Simulation summary

formula & symmetry & case & method & remark & result \\
\hline
Mn2Ni3Pd3N2 & P4mm, no. 99 & +0.8% strain applied along the [001] axis & SevenNet-l3i5 (machine-learned potential) & - & E(ε) − E(0) -0.218 meV per atom; axial stress under uniaxial loading (tensile positive) 1.746 GPa \\
GaAlO3 & R3c, no. 161 & (11-20)-plane biaxial strain: +1% & PBEsol & - & E(ε) − E(0) 2.213 meV per atom; direction-averaged in-plane stress σip (positive for tension) 4.158 GPa \\
Cr3Na3GeO8 & P2/m, no. 10 & -2% strain applied along the [010] axis & PET-OMat-S (machine-learned potential) & - & E(ε) − E(0) 3.780 meV per atom; axial stress under uniaxial loading (tensile positive) -5.359 GPa \\
ordered Al0.5Ga1.5O3 & Cm, no. 8 & +1% strain applied along the [001] axis & GFN1-xTB (tight binding) & - & E(ε) − E(0) 0.591 meV per atom; axial stress under uniaxial loading (tensile positive) 1.723 GPa \\
Ba5P4 & Pnma, no. 62 & +0.8% strain applied along the [001] axis & CHGNet 0.3.0+D3(BJ) (machine-learned potential) & doubtful & E(ε) − E(0) 0.122 meV per atom; axial stress under uniaxial loading (tensile positive) 0.163 GPa \\
ordered Ta3Ge0.5Si0.5 & Pm-3, no. 200 & (001)-plane biaxial strain: +2%, cell clamped out of plane & MACE-MPA-0 (machine-learned potential) & - & E(ε) − E(0) 18.75 meV per atom; direction-averaged in-plane stress σip (positive for tension) 8.282 GPa \\
GeSi4 & R-3m & +1.8% shear strain between [11-20] and [1-100] & Tersoff (force field) & - & E(ε) − E(0) 1.214 meV per atom; shearing stress (τ) 1.053 GPa \\
Mo2Ti2CN & Imm2, no. 44 & (100)-plane biaxial strain: -1.6% & PET-OMat-S (machine-learned potential) & - & E(ε) − E(0) 8.514 meV per atom; direction-averaged in-plane stress σip (positive for tension) -6.927 GPa \\
Cu2Au & P-3m1, no. 164 & -2% strain applied along the [0001] axis & revPBE & doubtful & E(ε) − E(0) 2.608 meV per atom \\
AlGa5N6 & Cm, no. 8 & -1.2% strain applied along the [010] axis & GFN1-xTB (tight binding) & - & E(ε) − E(0) 0.843 meV per atom; axial stress under uniaxial loading (tensile positive) -1.747 GPa \\
Sn2PbSi5 & Pm & +1.2% biaxial strain in the (001) plane & SevenNet-0 (machine-learned potential) & - & E(ε) − E(0) 1.522 meV per atom; direction-averaged in-plane stress σip (positive for tension) 0.763 GPa \\
rock-salt AgCl & - & [110]–[001] shear strain: +2.25% & PET-OMAD-S (machine-learned potential) & - & E(ε) − E(0) 0.156 meV per atom; shearing stress (τ) 0.110 GPa \\
SnSb2S2Te2 & - & atomically thin sheet, in-plane εxx = εyy = +1% & PET-OMAD-S (machine-learned potential) & - & E(ε) − E(0) 0.693 meV per atom; average in-plane stress σ2D (+ tensile, − compressive) 0.543 N/m \\
NiYC2 & Amm2, no. 38 & (001)-plane biaxial strain: -3% & PET-OMAD-S (machine-learned potential) & - & E(ε) − E(0) 18.71 meV per atom; direction-averaged in-plane stress σip (positive for tension) -8.733 GPa \\
In3AuNi2 & Cmmm, no. 65 & +2% strain along [010], no Poisson relaxation & PET-OMat-S (machine-learned potential) & - & E(ε) − E(0) 3.405 meV per atom; axial stress under uniaxial loading (tensile positive) 2.764 GPa \\
MgGeN2 & P3m1, no. 156 & +0.8% strain applied along the [0001] axis & PW91 & - & E(ε) − E(0) 0.657 meV per atom; axial stress under uniaxial loading (tensile positive) 1.924 GPa \\
CoFeB & Ima2, no. 46 & (001)-plane biaxial strain: +3%, cell clamped out of plane & MACE-MPA-0 (machine-learned potential) & - & E(ε) − E(0) 26.63 meV per atom; direction-averaged in-plane stress σip (positive for tension) 15.23 GPa \\
ordered HgS0.5Te0.5 & P3m1, no. 156 & (0001)-plane biaxial strain: +0.5% & WC & - & E(ε) − E(0) 0.238 meV per atom; direction-averaged in-plane stress σip (positive for tension) 0.373 GPa \\
ordered In0.25Ga0.75Se0.75S0.25 & P3m1, no. 156 & (0001)-plane biaxial strain: +0.8% & PBE+D3(BJ) & - & E(ε) − E(0) 0.880 meV per atom; direction-averaged in-plane stress σip (positive for tension) 0.804 GPa \\
TiSrO3 & Amm2, no. 38 & +1.5% strain applied along the [001] axis & rigid-ion Morse (force field) & doubtful & E(ε) − E(0) 2.066 meV per atom; axial stress under uniaxial loading (tensile positive) 3.636 GPa \\
ordered Mg0.5Zn0.5O & Cm, no. 8 & (001)-plane biaxial strain: -0.75% & PBEsol & - & E(ε) − E(0) 0.834 meV per atom; direction-averaged in-plane stress σip (positive for tension) -1.359 GPa \\
Al2O3 & R3m & -1% biaxial strain in the (0001) plane & rigid-ion Morse (force field) & - & E(ε) − E(0) 3.092 meV per atom; direction-averaged in-plane stress σip (positive for tension) -5.740 GPa \\
Cu3Al & Pmmn & -2% biaxial strain in the (001) plane & EAM (force field) & doubtful: it relaxed to a cell whose proportions differ from the given one's by over 8% & E(ε) − E(0) 8.707 meV per atom; direction-averaged in-plane stress σip (positive for tension) -5.961 GPa \\
VWS2Se2 & - & sheet, +4% uniaxial strain in its plane, at right angles to a shortest lattice vector & PET-MAD-S 1.6 (machine-learned potential) & - & E(ε) − E(0) 14.07 meV per atom; in-plane uniaxial stress (+ tensile, − compressive) 3.652 N/m \\
Cr2MoSi6 & C222, no. 21 & (001)-plane biaxial strain: -2.4% & PBE & - & E(ε) − E(0) 20.05 meV per atom; direction-averaged in-plane stress σip (positive for tension) -11.17 GPa \\
Ba2OI2 & Cmmm & -2% uniaxial strain along [010] & WC & - & E(ε) − E(0) 1.156 meV per atom; axial stress under uniaxial loading (tensile positive) -0.552 GPa \\
ordered Sn0.375Ge0.625 & Pm, no. 6 & (001)-plane biaxial strain: -0.5% & PET-OMAD-S (machine-learned potential) & - & E(ε) − E(0) 0.395 meV per atom; direction-averaged in-plane stress σip (positive for tension) -0.478 GPa \\
Zr2TaNb2N5 & R3m & -2.25% biaxial strain in the (0001) plane, other dimensions held & PET-MAD-S 1.6 (machine-learned potential) & - & E(ε) − E(0) 18.55 meV per atom; direction-averaged in-plane stress σip (positive for tension) -12.12 GPa \\
Au3Cu4 & Imm2 & -1% biaxial strain in the (001) plane & PET-OMAD-S (machine-learned potential) & - & E(ε) − E(0) 1.028 meV per atom; direction-averaged in-plane stress σip (positive for tension) -1.175 GPa \\
ordered InAs0.75P0.25 & P-43m, no. 215 & +2.25% strain along [001], no Poisson relaxation & PBE & - & E(ε) − E(0) 2.769 meV per atom; axial stress under uniaxial loading (tensile positive) 1.637 GPa \\
hexagonal BN & - & (0001)-plane biaxial strain: -2.4% & rev-vdW-DF2 & - & E(ε) − E(0) 37.42 meV per atom; direction-averaged in-plane stress σip (positive for tension) -29.32 GPa \\
Al8Cu2NiTi & P422, no. 89 & (110)-plane biaxial strain: +2.4%, cell clamped out of plane & SevenNet-l3i5 (machine-learned potential) & - & E(ε) − E(0) 10.09 meV per atom; direction-averaged in-plane stress σip (positive for tension) 4.173 GPa \\